formula; symmetry; case; theory; remark; result
aqueous-phase dissociation according to [Cu(C3H4N2)(H2O)3]⁺ ⇄ H⁺ + [Cu(C3H4N2)(OH)] + 2 H2O; -; ligand, in any protonation state: pyrazole; r²SCAN-D4/SMD//B3LYP-D4 with 12 explicit outer waters; "the same calculation in ωB97M-V/SMD missed its lab check; the method's mean absolute error on like measurements is 2.6 log units"; −log Ka at 25 °C 8.1
CHCHCHCCHO(ads) → CHCHCHCCO(ads) + H(ads) on the Cu(111) surface; -; -; rev-vdW-DF2; not checked against measurements; reaction energy relative to isolated adsorbed species, without coadsorbate interactions 0.45 eV
an O vacancy in amorphous InGaZnO4 (cooled at 270 K/ps); -; 32 sampled sites that can trap electrons, Fermi level at the conduction band minimum; DFT-r2SCAN; "a learned potential made the glass; not checked against measurements"; "fraction of sites where charge state +2 has the lowest formation energy 78 %; fraction of sites where charge state 0 has the lowest formation energy 22 %"
second transition state in the aqueous cleavage of the Si-N bond of Si(SiH3)(NH2)2-NHSiH3 (a cluster model of silicon-rich nitride) by OH⁻; -; "3 further explicit waters, etchant at 1 mol/L, associative path; at this point: Si-N breaks and H transfer"; B3LYP-D4/C-PCM; -; "length of the Si–N bond to the leaving group 2.015 Å; unsigned wavenumber of the imaginary mode 1075 cm-1"
O on B's site beside an adatom of H in free-standing monolayer h-BN; -; -; dielectric-dependent range-separated hybrid r²SCAN; "the same atoms are lower as another defect; such values missed their lab check"; "(0/+) CTL above the VBM 0.82 eV; (+1/0) charge transition level relative to the vacuum level -7.03 eV; (-/0) CTL above the VBM 5.22 eV; (0/-1) charge transition level relative to the vacuum level -2.63 eV"
amorphous WO3 slab with a surface OH density of 4.1 per nm², modeling the native oxide on tungsten; -; inhibitor layer of aniline (bound by aniline + OH* → C6H6N* + H2O), lateral cell area: 1.46 nm²; optB88-vdW//r²SCAN+rVV10; "r2SCAN+rVV10 missed its lab check on layers' densities and losses; one patch of a glass that a learned potential made; this layer may not form"; "coverage-dependent reaction energy per added molecule (0 to 0.7 molecules per nm²) -0.14 eV; coverage-dependent reaction energy per added molecule (0.7 to 1.4 molecules per nm²) -0.34 eV; coverage-dependent reaction energy per added molecule (1.4 to 2 molecules per nm²) -0.12 eV; coverage-dependent reaction energy per added molecule (2 to 2.7 molecules per nm²) 0.02 eV; coverage-dependent reaction energy per added molecule (2.7 to 3.4 molecules per nm²) 0.42 eV"
gas-phase dissociative ionization e⁻ + MgMe → Mg⁺ + CH3 + 2 e⁻; -; -; ωB97M-V//ωB97X-D3(BJ); not checked against measurements; thermochemical onset at 0 K 8.61 eV
amorphous oxide with a metal composition of In:Ga:Zn = 1:1:2; -; Ga atom (bonded to 4 O at 1.82 to 1.84 Å), pristine, quenched model 4; r²SCAN with semicore states; "such values missed their lab check; a learned potential made the glass; the sign means little, as η is near 1"; nuclear quadrupole coupling constant C_Q of ⁷¹Ga 7.7 MHz
cubic Au (gold); Fm-3m; freestanding 0.24 nm thick membrane with (111) surface orientation, made, 1 monolayer, 300 K, transport along [1-21]; DFT-r2SCAN; not checked against measurements; "width-normalised ballistic conductance for a chemical potential shift of -0.2 eV 2.74 G₀/nm; width-normalised ballistic conductance for a chemical potential shift of -0.1 eV 2.80 G₀/nm; width-normalised ballistic conductance for a chemical potential shift of +0.1 eV 2.86 G₀/nm; width-normalised ballistic conductance for a chemical potential shift of +0.2 eV 2.89 G₀/nm"
zinc-blende aluminum phosphide; F-43m; Ti_{Al} defect, q = +1; DFT-PBEsol; -; diagonal element of the isotropic on-site force-constant matrix of Ti 13.3 eV/Å²
interstitial Al solute atom in hydrogenated amorphous silicon carbonitride SiCN:H (39% H); -; net charge +3, Fermi energy at midgap, cell average over ground-state sites; DFT-r2SCAN; "not checked against measurements; the glass is a bond-switching model; the glass settled further in some cells"; "E_sol vs. bulk Al 4.95 eV; E_sol (ref. free Al atom) 1.36 eV"
wurtzite cadmium selenide; -; H_{Se} defect; r²SCAN+rVV10; -; Bader charge of the H atom in charge state +1 -0.40 e
WSi2 (C11b), (3 3 10)[1-10] symmetric tilt grain boundary; -; -; DFT-PBEsol; not checked against measurements; GB energy 2.244 J m⁻²
isolated neutral Co–Br diatomic system; -; lowest electronic state found, unrestricted calculation; scalar-relativistic PBE0; unlike r2SCAN's; "Nα − Nβ at R = 0.5 Å 2; Nα − Nβ at R = 1 Å 0.00"
La_Hf–V_O complex at the 180° (100) domain wall in orthorhombic Pca2_1 HfO2; -; tetragonal mode preserved across the wall, polar layers in registry, q = +1, defect pair at (0.5, 0, 0.5) and (0.25, -0.25, 0.25) in the nonpolar parent cell, 3-fold coordinated O site, one pair per 51 Å² of wall; HSE06 on r²SCAN+rVV10 geometries; "not checked against measurements; the defect changes its form as the wall passes; uncorrected for its images' field, which can attract the wall"; absolute difference in defect energy between the two domains 0.752 eV
cubic Si (silicon); Fd-3m; Mo interstitial at the 30° Shockley partial dislocation, Burgers vector 1/6⟨112⟩, line along ⟨110⟩, glide plane (111), core structure: glide set, with its core atoms paired along the line, one defect per 15.4 Å of line; HSE06 on r²SCAN geometries; the same calculation in r2SCAN missed its lab check; "defect–dislocation binding energy at EF = EV + 0.16 eV, positive for attraction 0.18 eV; defect–dislocation binding energy at EF = EV + 1.11 eV, positive for attraction 0.08 eV"
α-cristobalite SiO2(101) with 4.9 single silanols per nm²; -; "etch step (*NH)2(*O)SiF + H2O(g) → (*NH)2SiF(OH) + *OH (H2O breaking the Si-O back bond; NH in place of two of the site's O neighbours), 1.63 nm² cell"; RPBE//r²SCAN+rVV10; not checked against measurements; "adsorption energy E_ads before reaction (negative = exothermic) -0.35 eV; E(product) − E(separated reactants) 0.57 eV; ΔE_rxn (separated reactants → product, best site found) 0.44 eV"
gaseous Ti(vinyl)Cl3; -; name: trichloro(vinyl)titanium; ωB97M-V without VV10//ωB97X-D3(BJ); not checked against measurements; electronic contribution to the mean static polarizability 15.8 Å3
bare ruthenium(0001); -; "reaction Ru(dmbd)(CO)3 → C9H9O3Ru* + H* (by C-H scission; Ru(dmbd)(CO)3 = tricarbonyl(2,3-dimethylbutadiene)ruthenium) at a full inhibitor layer of trimethoxy(propyl)silane (bound by Si(nPr)(OMe)3 → SiC6H15O3* + ½ H2; 1.9 per nm²), lateral cell area: 1.57 nm²"; optB88-vdW//r²SCAN+rVV10; "not checked against measurements; the inhibitors move aside, over an unknown barrier"; ΔE_rxn (separated reactants → adsorbed products) 0.40 eV
cubic yttria; Ia-3; nearest-neighbor Al_{Y}–H_{i} pair, charge +1, C1 symmetry, local vibrational mode: the 6th highest of 6, mainly a stretch of O-Al; DFT-r2SCAN; "its lab check passed, but had no case like this; the structure may be metastable in r2SCAN; may lie within the host's longitudinal optical band"; harmonic frequency 632 cm-1
GaAs(110) passivated with OH on Ga and H on As, one on each top-layer atom; -; reaction O-H* + MoO2Cl2 → O-MoO2Cl* + HCl (first ligand exchange), 1.35 nm² slab cell; transition-state theory on ωB97M-V//r²SCAN+rVV10; "r2SCAN+rVV10 missed its lab check on barriers; the products lie above the transition state"; "log₁₀ of the rate of crossing the barrier from the gas, per free site, in s⁻¹, at p = 1 Torr and T = 400 °C 3.8; log10 of the surface reaction rate constant in s⁻¹, starting from the adsorbed state, at 100 °C 5.6; log10 of the surface reaction rate constant in s⁻¹, starting from the adsorbed state, at 200 °C 7.1; log10 of the surface reaction rate constant in s⁻¹, starting from the adsorbed state, at 300 °C 8.2; log10 of the surface reaction rate constant in s⁻¹, starting from the adsorbed state, at 400 °C 8.9"
Ga–O bond cleavage in Ga(OH)2(H2O)-OGa(OH)2(H2O) (a cluster model of Ga2O3) by HF2⁻ in aqueous solution; -; 3 additional explicit water molecules, 1 M etchant, pathway in which the metal first binds the incoming group; LC-ωPBE-D3(BJ)/SMD//B3LYP-D4; "this method missed its lab check; in ωB97M-V/SMD it lies below a neighboring minimum, so is no barrier from that side; includes the metal's uptake of water; the metal may hold too few waters; forms with a further bridge, which can be much lower, were left out"; "Gibbs free energy difference ΔG at 25 °C of transition state 1 (Ga-F formation accompanied by H transfer) with respect to the sum of the isolated reactants 17.3 kJ mol⁻¹; free energy of the Ga–F bond-forming/H-transfer transition state TS2 at 25 °C relative to the reactants at infinite separation -1.7 kJ mol⁻¹; ΔG(separated reactants → Ga-O cleavage TS3) at 25 °C -7.3 kJ mol⁻¹"
isolated slab with 6 metal-atom layers built from bulk P21/c ZrO2 in the (001) orientation; -; 1-by-2 cell, both faces clean; one-shot HSE06 on r²SCAN+rVV10 orbitals and geometries; "not checked against measurements; the k-mesh can miss a band edge"; electron affinity from the bulk CBM, averaged over both surfaces 3.33 eV
otherwise H-terminated Ge(001)-2×1 with −1.5% in-plane strain; -; reaction Cl* + H* → HCl(g) (recombinative desorption) at the two atoms of one dimer (Ge-Cl and Ge-H), 2.48 nm² slab cell; RPBE//r²SCAN+rVV10; not checked against measurements; "reaction energy with products at infinite separation 1.41 eV; pre-desorption reaction energy (to adsorbed products) 1.45 eV; E_des (product) -0.04 eV"
grain-boundary O in bcc W, S3 (112)[1-10] symmetric tilt boundary; -; substitutional at a W site 0.8 Å from the GB plane, one solute per 0.74 nm²; DFT-r2SCAN; "this method missed its lab check; the solute relaxes over 1 Å off that site"; segregation energy with respect to the interstitial solute in bulk W (negative if bound) -0.31 eV
MoS2 (2H, freestanding monolayer) with an in-plane pair of adjacent V_S defects; -; -; r²SCAN+rVV10 with spin–orbit coupling; such values missed their lab check; "(-/0) CTL above the VBM 1.40 eV; (-/0) CTL below the CBM 0.33 eV; (0/-1) charge transition level relative to the vacuum level -4.72 eV; (2-/-) CTL above the VBM 2.31 eV; (2-/-) CTL below the CBM -0.58 eV; (-1/-2) charge transition level relative to the vacuum level -3.81 eV"
gaseous AlFBr2⁻; -; doublet, anion of: dibromofluoroaluminium; ωB97X-D3(BJ); -; "stockholder (Hirshfeld) charge on Al 0.12 e; stockholder (Hirshfeld) charge on F -0.37 e; per-atom Br Hirshfeld charge -0.37 e; unpaired spin population on aluminum from Hirshfeld analysis 0.76; unpaired spin population on fluorine from Hirshfeld analysis 0.04; unpaired spin population on each bromine from Hirshfeld analysis 0.10"
ceria (CeO2); Fm-3m; As on Ce's site, with the pure elements as reservoirs; rev-vdW-DF2 with HSE06 band edges; not checked against measurements; "formation energy for EF in the middle of the band gap 8.09 eV; energetically most favorable charge state, Fermi level halfway between VBM and CBM 1 e"
CuAu-I Ga0.5Al0.5As; -; Si_{i} defect, ordered alloy; DFT-r2SCAN; the guest may have taken a host atom's site; Bader charge of the Si atom in charge state +4 1.19 e
MoO2F2 + SiHCl3 → MoO2(SiCl3)F + HF (silylation, gas phase); -; -; ωB97M-V//ωB97X-D3(BJ); not checked against measurements; activation enthalpy at 298 K relative to the separated reactants on the singlet surface 187.2 kJ mol⁻¹
monoclinic niobium ditelluride; C2/m; r2SCAN-relaxed structure, b < c < a; LAK + Boltzmann transport with a constant relaxation time; "the same calculation in r2SCAN missed its lab check on Hall coefficients for a constant mean free path; without dispersion, so weakly bound layers or chains may lie too far apart; so anisotropic that a polycrystal's value can lie far from the mean"; low-field ordinary Hall constant at 295 K, averaged over field directions (positive if hole-like) 4.18 ×10⁻¹⁰ m³/C
orthorhombic Rb2LaNb2O7 (rubidium lanthanum niobium oxide); Cmcm; structure relaxed with r2SCAN, axes chosen so that a > b > c; DFT-HSE06; -; Fermi velocity averaged over the Fermi surface 7.12 ×10⁵ m/s